Calculated properties

HSE06 run on indium(I) chloride (InCl) [Cmcm] finished: calculated E_g^dir = 1.84 eV
G0W0 from r2SCAN (with r2SCAN's spin-orbit coupling added) run on thortveitite-type magnesium pyroarsenate finished: calculated direct bandgap E_g,dir (G0W0 with SOC) = 6.87 eV, calculated E_g,dir − E_g (G0W0+SOC) = 0.00 eV
HSE06 run on CaMg3GeN4 [Cm] finished: formation energy per atom = -0.71 eV atom⁻¹
r2SCAN+rVV10 run on potassium germanium iodide (KGeI3) [Cc] finished: formation energy per atom = -0.85 eV atom⁻¹
Pollmann-Büttner model on r2SCAN, with the ions' screening run on barium cadmium sulfide (BaCdS2) [Pnma] finished: direct excitonic binding energy corrected for screening by lattice polarization = 0.0351 eV, exciton radius for the direct transition with phonon screening = 14.9 angstrom
r2SCAN, of the electrons alone, at long wavelengths run on Th2(CN2)N2 [P-3m1] finished: refractive index (RI) = 2.361, birefringence magnitude = 0.240
r2SCAN+rVV10 run on scandium tantalum nitride (ScTaN2) [P63/mmc] finished: volumetric mass density = 9.89 g/cm3, energy relative to competing phases = -82 meV atom⁻¹, cohesive energy E_c = 7.48 eV atom⁻¹, N(E_F) = 0.01 per eV per atom
r2SCAN+rVV10 run on Cs2Bi2GeTe5 [R3m] finished: lowest zone-centre optical mode frequency = 20 1/cm, highest zone-centre vibrational frequency including the LO shift = 156 1/cm, mean polar phonon frequency = 34 1/cm
r²SCAN run on lithium strontium silicide (Li17Sr6Si7) [Fm-3m] finished: calculated electronic band gap = 0.00 eV
HSE06 run on BaPb2Cl3F3 [P-62m] finished: calculated E_g^dir = 4.25 eV, volumetric mass density = 6.30 g/cm3, energy relative to competing phases = 74 meV atom⁻¹
isotropic Eliashberg theory in PBEsol run on lanthanum monohydride (LaH) [Fm-3m] finished: superconducting transition temperature from isotropic Eliashberg theory = 0.0 K
r2SCAN+rVV10 run on CsLiCl2 [P4/nmm] finished: volumetric elastic modulus = 22 GPa, shear modulus G = 9 GPa, Young's modulus = 24 GPa